Calculated properties

An H atom (neighbours Ga at 1.64 Å (which has 3 O), Zn at 1.94 Å (3 O); nearest O at 2.82 and 2.85 Å) at an O vacancy holding one H (charge +1; as H on metal; the missing O was bonded to 1 Ga and 3 Zn; nearest metals Ga at 1.8 Å, Zn at 2.0 Å, Zn at 2.3 Å, Zn at 3.1 Å and Ga at 3.4 Å) in amorphous Ga-Zn oxide (Ga:Zn = 1:2) was studied in HSE06 on r2SCAN geometries (remark: such values missed their lab check, which had only other elements; a learned potential made the glass; includes a lasting rearrangement of the glass), where its ²H quadrupole coupling C_Q (eQV_zz/h) equals 0.066 MHz and its quadrupolar asymmetry equals 0.25.